At the DFT-HSE06 level, GaCu2PtSc4 (R-3m, rhombohedral) shows a cell volume per atom of 17.8 Å³/atom.

According to r2SCAN+rVV10, Pt2TaSSe5 (P3m1, trigonal) has a cell volume per atom of 21.6 Å³/atom.

At the DFT-HSE06 level, Zn2Hg3Mg2Te7 (R3m, rhombohedral) shows an E_f of -0.57 eV/atom.

At the DFT-r2SCAN level, MnAlPb (P4/nmm) shows a net spin moment of 0.94 μ_B/atom.

According to DFT-PBEsol, PuNaCO5 (P63/mmc, hexagonal) (+3.6% biaxial strain in the (11-20) plane, other dimensions held) has a net spin moment of 0.38 μ_B/atom.

At the DFT-PBEsol level, ordered Sn0.4Si0.2Ge0.4 (R3m, rhombohedral) shows an E_f of 0.11 eV/atom.

At the DFT (LDA) level, GaWBa2O6 (Fm-3m, cubic) shows an electronic density of states near the Fermi level (within about 0.2 eV) of 0.594 states/eV per atom.

According to DFT-HSE06, Pd4OsSc5 (P4/mmm, tetragonal) has a bulk modulus of 126 GPa.